DFT results

r²SCAN run on CuTlTe2 in I-42d, -1.5% biaxial strain in the (001) plane finished: mean atomic volume = 31.1 Å3/atom
HSE06 run on Mg2Cd2HgTe5 in R3m, at 1.5 GPa finished: mean atomic volume = 33.5 Å3/atom
MACE-MPA-0 (machine-learned potential) run on Sc2PdZn in P4/mmm finished: mean atomic volume = 18.4 Å3/atom
HSEsol run on MgLaCu2Al in I-4m2 finished: mean atomic volume = 19.6 Å3/atom